{"compound": "1T-palladium disulfide", "method": "r²SCAN", "heat of formation [eV atom⁻¹]": -0.23, "lab value": "PdS2 (Pbca): formation enthalpy = -18.7 kcal/mol (298 K)"}
{"compound": "Ir16SnSi15", "space_group": "Cm", "method": "r²SCAN", "heat of formation [eV atom⁻¹]": -0.69}
{"compound": "Ag₄₀Au₁₅Hg", "space_group": "P1", "method": "r²SCAN", "heat of formation [eV atom⁻¹]": -0.05}
{"compound": "SnN2", "space_group": "Pa-3", "method": "r²SCAN", "heat of formation [eV atom⁻¹]": 0.35}
{"compound": "HfSn2O6", "space_group": "Pnnm", "method": "r²SCAN", "heat of formation [eV atom⁻¹]": -2.50}
{"compound": "VIn17Al18P36", "space_group": "Pm", "method": "r2SCANh", "heat of formation [eV atom⁻¹]": -0.57}
{"compound": "Cr3S4-type FeS₄Ti₂", "method": "r²SCAN", "heat of formation [eV atom⁻¹]": -1.33}
{"compound": "NiPSn", "space_group": "Pbca", "method": "r²SCAN", "heat of formation [eV atom⁻¹]": -0.28}
{"compound": "BaLu₂O₄", "space_group": "Pnma", "method": "r²SCAN", "heat of formation [eV atom⁻¹]": -3.56}
{"compound": "CaCo2Si2", "space_group": "I4/mmm", "method": "r²SCAN", "heat of formation [eV atom⁻¹]": -0.55}
{"compound": "Ba₄Cu₂O₉Sc₂", "space_group": "Pmmm", "method": "r²SCAN", "heat of formation [eV atom⁻¹]": -2.69}
{"compound": "Hf₆N", "space_group": "P3̄1m", "method": "r2SCAN+rVV10", "heat of formation [eV atom⁻¹]": -0.62}
{"compound": "CoTa₂V₃", "space_group": "R3̄m", "system": "no spin", "method": "r²SCAN", "heat of formation [eV atom⁻¹]": -0.15}
{"compound": "pyroxene-type BiGaO₃", "method": "r²SCAN", "heat of formation [eV atom⁻¹]": -1.67}
{"compound": "silver hexathiohypodiphosphate", "space_group": "P2₁/c", "method": "r2SCAN+rVV10", "heat of formation [eV atom⁻¹]": -0.26}
{"compound": "K₂MgSnTe₄", "space_group": "I4̄2m", "method": "r²SCAN", "heat of formation [eV atom⁻¹]": -0.92}
{"compound": "CuSiZr", "space_group": "Pnma", "method": "r²SCAN", "heat of formation [eV atom⁻¹]": -0.71}
{"compound": "Ca₂Ge₃Li", "space_group": "Pnnm", "method": "r²SCAN", "heat of formation [eV atom⁻¹]": -0.65}
{"compound": "HfTiN", "space_group": "Cmmm", "method": "r²SCAN", "heat of formation [eV atom⁻¹]": -1.39}
{"compound": "niobium monoxide", "space_group": "Fm3̄m", "system": "no spin", "method": "r²SCAN", "heat of formation [eV atom⁻¹]": -1.39, "lab value": "NbO (Pm-3m): formation enthalpy = -419.7 kJ/mol (298 K)"}
{"compound": "thallium(III) phosphate", "space_group": "Cmcm", "method": "r2SCAN+rVV10", "heat of formation [eV atom⁻¹]": -1.81}
{"compound": "LiMgO₄V", "space_group": "Cmcm", "method": "r2SCAN+rVV10", "heat of formation [eV atom⁻¹]": -2.77}
{"compound": "Co₅Fe₃", "space_group": "Cmmm", "method": "r²SCAN", "heat of formation [eV atom⁻¹]": -0.15}
{"compound": "ordered In₁.₅Al₀.₅O₃", "space_group": "Ia3̄", "method": "HSE", "heat of formation [eV atom⁻¹]": -1.94}
{"compound": "Cu8Si", "space_group": "Cmcm", "method": "r²SCAN", "heat of formation [eV atom⁻¹]": -0.04}
{"compound": "Ag₂PdPt₃S₈", "space_group": "P2/m", "method": "r2SCAN+rVV10", "heat of formation [eV atom⁻¹]": -0.39}
{"compound": "CuLa₃O", "space_group": "Cmcm", "method": "r²SCAN", "heat of formation [eV atom⁻¹]": -1.25}
{"compound": "AcIr2Zn4", "space_group": "P42/mnm", "method": "r²SCAN", "heat of formation [eV atom⁻¹]": -0.46}
{"compound": "Au₄Cs₄Se₇", "space_group": "Pmc2₁", "system": "no spin", "method": "r²SCAN", "heat of formation [eV atom⁻¹]": -0.66}
{"compound": "B2 AlY", "method": "r²SCAN", "heat of formation [eV atom⁻¹]": -0.44}
{"compound": "MgN₃Ta₂", "space_group": "P6₃/mcm", "method": "r²SCAN", "heat of formation [eV atom⁻¹]": -1.40}
{"compound": "RhSbS", "space_group": "P213", "method": "HSE", "heat of formation [eV atom⁻¹]": -0.79}